DFT results

With PBEsol+DMFT at 600 K with a fixed double counting, paramagnetic, we obtain for Co<sub>2</sub>Ga (space group I4/mmm) (double counting: fixed, bands: pbesol, kelvin: 600) a paramagnet's gap by DMFT of 0.0 eV, a mass enhancement by DMFT of 2.60, an electronic heat capacity coefficient γ by DMFT, per formula unit of 68.5 mJ/(mol K²), a paramagnet's largest lasting local moment along one axis by DMFT of 0.81 μB and a largest instantaneous local moment along one axis by DMFT of 1.56 μB.
Calculations on Hg6TiV2S6 (space group R-3) (double counting: fixed, bands: r2scan, kelvin: 600) with r2SCAN+DMFT at 600 K with a fixed double counting, paramagnetic yield a paramagnet's gap by DMFT of 0.0 eV, a mass enhancement by DMFT of 1.49, an electronic heat capacity coefficient γ by DMFT, per formula unit of 49.3 mJ/(mol K²), a paramagnet's largest lasting local moment along one axis by DMFT of 0.80 μB and a largest instantaneous local moment along one axis by DMFT of 1.93 μB.
With r2SCAN+DMFT at 600 K with a fixed double counting, paramagnetic, we obtain for VPd<sub>6</sub>Tl (space group Fm-3m) (double counting: fixed, bands: r2scan, kelvin: 600) a paramagnet's gap by DMFT of 0.0 eV, a paramagnet's largest lasting local moment along one axis by DMFT of 2.13 μB and a largest instantaneous local moment along one axis by DMFT of 2.59 μB.
Calculations on Pd<sub>13</sub>Te<sub>2</sub> (space group P-1) with PBEsol+DMFT at 600 K with a fixed double counting, paramagnetic yield a paramagnet's gap by DMFT of 0.0 eV, a mass enhancement by DMFT of 1.10, an electronic heat capacity coefficient γ by DMFT, per formula unit of 21.2 mJ/(mol K²), a largest instantaneous local moment along one axis by DMFT of 0.69 μB and a paramagnet's largest lasting local moment along one axis by DMFT of 0.00 μB.
Calculations on Li<sub>2</sub>Ti<sub>3</sub>Bi<sub>2</sub>Te<sub>2</sub> (space group P-3m1) (double counting: fixed, bands: r2scan, kelvin: 600) with r2SCAN+DMFT at 600 K with a fixed double counting, paramagnetic yield a paramagnet's gap by DMFT of 0.0 eV, a paramagnet's largest lasting local moment along one axis by DMFT of 1.16 μB and a largest instantaneous local moment along one axis by DMFT of 1.84 μB.
Calculations on MnMo<sub>2</sub>O<sub>4</sub> (space group Ima2) (double counting: following, bands: pbesol, kelvin: 600) with PBEsol+DMFT at 600 K, paramagnetic yield a paramagnet's gap by DMFT of 0.0 eV, a paramagnet's largest lasting local moment along one axis by DMFT of 4.80 μB and a largest instantaneous local moment along one axis by DMFT of 4.82 μB.
With r2SCAN+DMFT at 600 K with a fixed double counting, paramagnetic, we obtain for Ta<sub>2</sub>Fe<sub>3</sub>Co (space group R-3m) (double counting: fixed, kelvin: 600) a paramagnet's gap by DMFT of 0.0 eV.
With r2SCAN+DMFT at 600 K with a fixed double counting, paramagnetic, we obtain for TiTaMn<sub>4</sub> (space group P6<sub>3</sub>mc) (double counting: fixed, bands: r2scan, kelvin: 600) a paramagnet's gap by DMFT of 0.0 eV, a paramagnet's largest lasting local moment along one axis by DMFT of 0.73 μB and a largest instantaneous local moment along one axis by DMFT of 2.15 μB.
With PBEsol+DMFT at 600 K with a fixed double counting, paramagnetic, we obtain for Mg<sub>4</sub>Hf<sub>4</sub>V<sub>3</sub>N<sub>11</sub> (space group C2/m) (double counting: fixed, bands: pbesol, kelvin: 600) a paramagnet's gap by DMFT of 0.0 eV, a mass enhancement by DMFT of 2.27, an electronic heat capacity coefficient γ by DMFT, per formula unit of 29.6 mJ/(mol K²), a paramagnet's largest lasting local moment along one axis by DMFT of 1.12 μB and a largest instantaneous local moment along one axis by DMFT of 2.00 μB.
Calculations on Ni<sub>2</sub>Al<sub>5</sub> (space group C2/c) with r2SCAN+DMFT at 600 K with a fixed double counting, paramagnetic yield a paramagnet's gap by DMFT of 0.0 eV, a mass enhancement by DMFT of 1.00, an electronic heat capacity coefficient γ by DMFT, per formula unit of 4.3 mJ/(mol K²), a largest instantaneous local moment along one axis by DMFT of 0.91 μB and a paramagnet's largest lasting local moment along one axis by DMFT of 0.00 μB.
Calculations on Co<sub>2</sub>Si<sub>3</sub> (space group P-3m1) (double counting: fixed, bands: r2scan, kelvin: 600) with r2SCAN+DMFT at 600 K with a fixed double counting, paramagnetic yield a paramagnet's gap by DMFT of 0.0 eV, a mass enhancement by DMFT of 1.17, an electronic heat capacity coefficient γ by DMFT, per formula unit of 3.9 mJ/(mol K²), a paramagnet's largest lasting local moment along one axis by DMFT of 0.04 μB and a largest instantaneous local moment along one axis by DMFT of 1.25 μB.
With PBEsol+DMFT at 600 K with a fixed double counting, paramagnetic, we obtain for Mg2ZrCrC2N2 (space group P63/mmc) (double counting: fixed, bands: pbesol, kelvin: 600) a paramagnet's gap by DMFT of 0.0 eV, a mass enhancement by DMFT of 2.14, an electronic heat capacity coefficient γ by DMFT, per formula unit of 8.2 mJ/(mol K²), a paramagnet's largest lasting local moment along one axis by DMFT of 0.72 μB and a largest instantaneous local moment along one axis by DMFT of 2.00 μB.
With PBEsol+DMFT at 600 K with a fixed double counting, paramagnetic, we obtain for Ca<sub>2</sub>NiSi<sub>3</sub> (space group Fmmm) a paramagnet's gap by DMFT of 0.0 eV, a mass enhancement by DMFT of 1.07, an electronic heat capacity coefficient γ by DMFT, per formula unit of 6.3 mJ/(mol K²), a largest instantaneous local moment along one axis by DMFT of 0.92 μB and a paramagnet's largest lasting local moment along one axis by DMFT of 0.05 μB.
Calculations on VPdGe (space group Pnma) (double counting: fixed, bands: r2scan, kelvin: 600) with r2SCAN+DMFT at 600 K with a fixed double counting, paramagnetic yield a paramagnet's gap by DMFT of 0.0 eV, a paramagnet's largest lasting local moment along one axis by DMFT of 1.18 μB and a largest instantaneous local moment along one axis by DMFT of 2.25 μB.
Calculations on TcMn<sub>2</sub>C (space group Pnma) (double counting: fixed, bands: pbesol, kelvin: 600) with PBEsol+DMFT at 600 K with a fixed double counting, paramagnetic yield a paramagnet's gap by DMFT of 0.0 eV, a mass enhancement by DMFT of 1.48, an electronic heat capacity coefficient γ by DMFT, per formula unit of 13.5 mJ/(mol K²), a paramagnet's largest lasting local moment along one axis by DMFT of 0.46 μB and a largest instantaneous local moment along one axis by DMFT of 2.04 μB.
With r2SCAN+DMFT at 600 K with a fixed double counting, paramagnetic, we obtain for Fe3Sn6Ge (space group C2/m) (double counting: fixed, bands: r2scan, kelvin: 600) a paramagnet's gap by DMFT of 0.0 eV, a paramagnet's largest lasting local moment along one axis by DMFT of 1.00 μB and a largest instantaneous local moment along one axis by DMFT of 1.96 μB.
Calculations on TaMoMn<sub>4</sub> (space group F-43m) (double counting: fixed, bands: pbesol, kelvin: 600) with PBEsol+DMFT at 600 K with a fixed double counting, paramagnetic yield a paramagnet's gap by DMFT of 0.0 eV, a mass enhancement by DMFT of 2.18, an electronic heat capacity coefficient γ by DMFT, per formula unit of 70.2 mJ/(mol K²), a paramagnet's largest lasting local moment along one axis by DMFT of 1.14 μB and a largest instantaneous local moment along one axis by DMFT of 2.36 μB.
Calculations on Pd<sub>2</sub>CoGe (space group I4/mmm) (double counting: fixed, bands: r2scan, kelvin: 600) with r2SCAN+DMFT at 600 K with a fixed double counting, paramagnetic yield a paramagnet's gap by DMFT of 0.0 eV, a paramagnet's largest lasting local moment along one axis by DMFT of 1.26 μB and a largest instantaneous local moment along one axis by DMFT of 1.71 μB.
With PBEsol+DMFT at 600 K with a fixed double counting, paramagnetic, we obtain for CoRhBi<sub>3</sub> (space group Cmmm) (double counting: fixed, kelvin: 600) a paramagnet's gap by DMFT of 0.0 eV, a mass enhancement by DMFT of 1.76, an electronic heat capacity coefficient γ by DMFT, per formula unit of 22.1 mJ/(mol K²), a paramagnet's largest lasting local moment along one axis by DMFT of 0.83 μB and a largest instantaneous local moment along one axis by DMFT of 1.52 μB.
With PBEsol+DMFT at 600 K with a fixed double counting, paramagnetic, we obtain for Ti<sub>6</sub>Mn<sub>6</sub>Fe<sub>3</sub>Ga<sub>2</sub>Si (space group P-3m1) (double counting: fixed, bands: pbesol, kelvin: 600) a paramagnet's gap by DMFT of 0.0 eV, a mass enhancement by DMFT of 2.38, an electronic heat capacity coefficient γ by DMFT, per formula unit of 174.0 mJ/(mol K²), a paramagnet's largest lasting local moment along one axis by DMFT of 1.14 μB and a largest instantaneous local moment along one axis by DMFT of 2.25 μB.
Calculations on Nd2Fe3CoSi4 (space group P4/nmm) (double counting: fixed, bands: r2scan, kelvin: 600) with r2SCAN+DMFT at 600 K with a fixed double counting, paramagnetic (remark: 4f levels left out; 4f moments left out) yield a paramagnet's gap by DMFT of 0.0 eV, a paramagnet's largest lasting local moment along one axis by DMFT of 1.09 μB and a largest instantaneous local moment along one axis by DMFT of 2.02 μB.
Calculations on Pd<sub>6</sub>Cu<sub>7</sub> (space group P6<sub>3</sub>/mmc) with r2SCAN+DMFT at 600 K with a fixed double counting, paramagnetic yield a paramagnet's gap by DMFT of 0.0 eV, a mass enhancement by DMFT of 1.00, an electronic heat capacity coefficient γ by DMFT, per formula unit of 5.3 mJ/(mol K²), a largest instantaneous local moment along one axis by DMFT of 0.55 μB and a paramagnet's largest lasting local moment along one axis by DMFT of 0.00 μB.
Calculations on Mn<sub>2</sub>Ni<sub>3</sub>Ga (space group P-3m1) (double counting: fixed, bands: r2scan, kelvin: 600) with r2SCAN+DMFT at 600 K with a fixed double counting, paramagnetic yield a paramagnet's gap by DMFT of 0.0 eV, a paramagnet's largest lasting local moment along one axis by DMFT of 3.52 μB and a largest instantaneous local moment along one axis by DMFT of 3.69 μB.
Calculations on HfMoMn<sub>4</sub>Al<sub>2</sub> (space group P4/mmm) (double counting: fixed, bands: pbesol, kelvin: 600) with PBEsol+DMFT at 600 K with a fixed double counting, paramagnetic yield a paramagnet's gap by DMFT of 0.0 eV, a mass enhancement by DMFT of 3.26, an electronic heat capacity coefficient γ by DMFT, per formula unit of 118.4 mJ/(mol K²), a paramagnet's largest lasting local moment along one axis by DMFT of 1.72 μB and a largest instantaneous local moment along one axis by DMFT of 2.57 μB.